With r2SCAN+rVV10, we obtain for La6As3PS2 (No. 12) an elastic constant (C11) of 172 GPa, an elastic constant (C12) of 28.4 GPa, an elastic constant (C13) of 31.8 GPa, an elastic constant (C22) of 136 GPa, an elastic constant (C23) of 69.9 GPa and an elastic constant (C33) of 130 GPa.
With r2SCAN+U, we obtain for Am2TiVO6 (No. 12) a sizes of spin moments (with spin-orbit coupling, Am) of 5.57 μB and a sizes of spin moments (with spin-orbit coupling, V) of 1.59 μB.
Calculations on Y2NS (No. 166) with DFT (r2SCAN) yield a unscreened plasma energy of free electrons of 4.50 eV, a least unscreened plasma energy over polarisations of 3.97 eV, a lowest plasmon of 2.33 eV, an interband onset of 0.60 eV, a width of clear window above plasmon of 0.00 eV and a plasmonic quality −ε1/ε2 at 633 nm of 0.70.
Calculations on AuGe2 (Pnnm) with DFT (r2SCAN) yield an absorption of a small sphere in water (400 to 700 nm) of 8.6 μm²/μm³ and an absorption of a small sphere in water (700 to 1350 nm) of 4.6 μm²/μm³.